Simulation summary

Task: estimate the DFT (r2SCAN) result for HfTeO5 (space group P-1).
Answer: volume 12.1 Å³ per atom

Task: estimate the DFT (r2SCAN) result for W5CuC4 (space group #187).
Answer: volume 11.3 Å³ per atom

Q: What does r²SCAN+D4 give for BiSbO4(OH)2 (space group P1)?
A: The theoretical bandgap is 1.55 eV.

Task: estimate the DFT (r2SCAN) result for a neutral Na vacancy in Na3Li4SrAg2Mg2Te8 (space group C2/m).
Answer: change in total supercell magnetisation on introducing a vacancy 0.00 μ_B

Task: estimate the r²SCAN+rVV10 result for ZnIn3As3Se (space group #160).
Answer: formation energy from the elements -0.44 eV atom⁻¹

Task: estimate the DFT (r2SCAN) result for TaMoO4(001) surface (space group #60) (remark: on (001), next to Mo and O).
Answer: EFS(H2 dissociation, adjacent fragments, r²SCAN) 0.09 eV

Q: What does DFT (r2SCAN) give for Ti3CuO (space group #63)?
A: The ρ is 5.71 g/cm^3, the energy above the lowest-energy combination of other phases is 27 meV per atom, the energy of cohesion is 5.41 eV atom⁻¹ and the D(EF) is 0.74 per eV per atom.

Q: What does r²SCAN+rVV10 give for HgBe2Te3 (space group #119)?
A: The formation energy from the elements is -0.31 eV atom⁻¹.

Q: What does DFT (r2SCAN) give for Pd3Te2(001) surface (space group #11)?
A: The E_ads(H) from r2SCAN is 0.02 eV, the CO adsorption energy (r2SCAN) is -0.88 eV and the difference in adsorption energy (H minus CO) at the r2SCAN level is 0.89 eV.

Task: estimate the DFT (r2SCAN) result for spinel CdIn2Se4.
Answer: net magnetic moment μ 0.00 μ_B/atom

Q: What does G0W0@r²SCAN (with r²SCAN's spin-orbit coupling added) give for Li2MgGeS4 (space group #82)?
A: The theoretical G0W0+SOC direct band gap is 5.11 eV and the theoretical difference between the direct and fundamental band gaps (G0W0+SOC) is 0.12 eV.

Q: What does r²SCAN+rVV10 give for Ca2Sc2O5(132) surface (space group #63)?
A: The surface energy γ is 1.39 J/m2.

Q: What does HSE06 with spin-orbit coupling give for K2PdS (space group #63)?
A: The theoretical bandgap is 1.21 eV.

Task: estimate the r²SCAN+U result for TiP2O7 (space group Pa-3).
Answer: net magnetic moment μ 0.00 μ_B/atom

Q: What does DFT (r2SCAN) give for Ruddlesden-Popper SrLa2Al2O7?
A: The bulk modulus B0 is 177 GPa.
Measurements on SrLa2Al2O7 (I4/mmm) find a bulk modulus of 137 GPa.

Q: What does DFT (r2SCAN) give for Ba6Mg19Al4 (space group R3m)?
A: The theoretical bandgap is 0.00 eV.

Task: estimate the DFT (r2SCAN) result for the (10-10) surface of Ta2WC3 (space group P63mc).
Answer: surface energy γ 2.84 J/m2

Q: What does DFT (r2SCAN) give for KPb12MoS14(3-1-24) surface (space group #148)?
A: The surface energy γ is 0.27 J/m2.

Task: estimate the DFT (r2SCAN) result for the (11-21) surface of Na3PtAg2Sn3 (space group P-62m).
Answer: surface energy γ 0.59 J/m2

Q: What does DFT (r2SCAN) give for NaSrCaSiO4F (space group #69)?
A: The theoretical bandgap is 5.58 eV.

Task: estimate the DFT (r2SCAN) result for NaY5W12O32 (space group #6).
Answer: net magnetic moment μ 0.00 μ_B/atom

Q: What does DFT (r2SCAN) give for the (100) surface of Ta2FeRu3Al2 (space group P-4m2) (no spin) (remark: may be polar)?
A: The surface energy γ is 2.99 J/m2.

Task: estimate the r²SCAN+rVV10 result for PdCO3 (space group P-3m1).
Answer: volume 14.7 Å³ per atom

Task: estimate the r²SCAN+rVV10 result for LiHoGe2Te4 (space group Pbam) (remark: 4f moments left out).
Answer: net magnetic moment μ 0.00 μ_B/atom

Q: What does DFT (r2SCAN) give for Ti6N7 (space group #164)?
A: The bulk modulus B0 is 285 GPa.

Q: What does DFT (r2SCAN) give for VCu(103) surface (space group #129)?
A: The surface energy γ is 2.26 J/m2.

Q: What does r²SCAN+rVV10 give for LiCa4GaAs2Te3 (space group P21/c)?
A: The ρ is 4.32 g/cm^3 and the energy of cohesion is 3.93 eV atom⁻¹.

Task: estimate the DFT (r2SCAN) result for RbRu2O6 (space group #162) (remark: the magnetic order is undecided).
Answer: net magnetic moment μ 0.00 μ_B/atom

Q: What does r²SCAN+rVV10 give for Mg3Mn(BF4)8 (space group C2/m)?
A: The elastic shear modulus is 21 GPa and the Young's modulus is 49 GPa.

Q: What does hybrid DFT (HSE06) give for NaAgAl2F8 (space group P21/c)?
A: The volume is 12.2 Å³ per atom.

Task: estimate the RPBE result for Ba2Si(001) surface (space group #62) (remark: on (001), next to Ba and Si).
Answer: RPBE energy barrier for N2 dissociation from the molecularly adsorbed state 0.60 eV and RPBE dissociative adsorption energy of N2 (adjacent fragments) -1.69 eV

Task: estimate the r²SCAN+D4 result for brucite-type Cd(OH)2.
Answer: net magnetic moment μ 0.00 μ_B/atom